Calculations on Ag2ZnCl4 (I-4) with DFT-r2SCAN yield a lattice constant a of 5.713 Å.
Calculations on intermetallic FeNiZn2 (P4/mmm) with vdW-DF2 yield a magnetic moment of 0.53 μB/atom.
Calculations on the (10-10) surface of CoAuCuSn3 (P-3m1) (10.6 Å film) with DFT-r2SCAN yield a density of states within about 0.2 eV of the Fermi level of 0.584 states/eV per atom.
With DFT-PBEsol, we obtain for the (100) surface of YCuOSe (P4/nmm) (7.7 Å film) an ionization potential of 3.64 eV.